Computed values

We ran optB88-vdW//r2SCAN+rVV10 on the reaction O-H* + Ru(EtCp)2 → O-Ru(EtCp)* + EtCpH (Ru(EtCp)2 = bis(ethylcyclopentadienyl)ruthenium) at a full inhibitor layer of octylphosphonic acid (bound by OctPO3H2 + OH* → PC8H18O3* + H2O; 0.7 per nm²) on methylated amorphous SiO2 as a model for SiOCH, with 2.8 Si–CH3 nm⁻² and 1.4 OH nm⁻² (surface cell area 1.45 nm²) (remark: not checked against measurements; one patch of a glass that a learned potential made; the slab may have a lower form) and found that its transition-state energy (relative to the separated reactants) is 1.13 eV, its activation barrier (from the adsorbed state) is 2.33 eV, its shift of the transition-state energy by the inhibitor (inhibited less uninhibited surface, each at its best site) is 0.32 eV, its reaction energy (from the separated reactants to the adsorbed products) is 0.39 eV and its reaction energy (from the separated reactants to the separated products) is 1.95 eV.